Simulation summary

With r2SCAN+rVV10, we obtain for Cs3PaTe8 (space group I-42m) a heat of formation of -0.87 eV/atom.
With r2SCAN+U+rVV10, we obtain for Cs3Cd2MnBr9 (space group P-3m1) a heat of formation of -1.53 eV/atom.
With r²SCAN, we obtain for LiTlTc₂O₈ (space group C2/m, monoclinic) a heat of formation of -1.62 eV/atom.
With r2SCAN+rVV10, we obtain for Co₂SbTe₂ (space group P6₃/mmc, hexagonal) a heat of formation of -0.11 eV/atom.
With r²SCAN, we obtain for Ba₂AuAl₇ (space group P-4m2, tetragonal) a heat of formation of -0.36 eV/atom.
With r²SCAN, we obtain for Zr₂ZnSi₂ (space group C2/m, monoclinic) a heat of formation of -0.74 eV/atom.
Calculations on La₁₀Os₂Br₁₅ (space group P-1, triclinic) with r2SCAN+rVV10 yield a heat of formation of -1.80 eV/atom.
With r²SCAN, we obtain for ScZr₂Ru (space group P4mm, tetragonal) a heat of formation of -0.34 eV/atom.
With r2SCAN+rVV10, we obtain for C₁₃H₇Cl₃O₃ (space group P-1, triclinic) a heat of formation of -0.23 eV/atom.
With r2SCAN+rVV10, we obtain for C₉H₉ClO (space group Fdd2, orthorhombic) a heat of formation of -0.17 eV/atom.
With r²SCAN, we obtain for LaAuGa₃ (space group Cmcm, orthorhombic) a heat of formation of -0.72 eV/atom.
Calculations on Y2FePt4Si3 (space group P-4m2) with r²SCAN yield a heat of formation of -1.07 eV/atom.